DFT results

At the HSE06 level, trigonal In2GaAs3 in P3m1 shows a calculated widest gap near the Fermi level of 0.426 eV and a calculated gap between filled and empty levels of 0.426 eV.
According to PBEsol, orthorhombic La2Al3In in Pmm2 has a lattice constant a of 3.808 Å, a lattice constant b of 4.698 Å and a lattice constant c of 8.156 Å.
According to revPBE+D3(BJ), a 2D sheet of orthorhombic SrH4O3 in Pmc21 (layer number N = 1) has a mean electron effective mass of 0.57 m_e.
At the HSE06@PBE level, GaBNAs in P-6m2 shows a calculated band gap of 1.0 eV.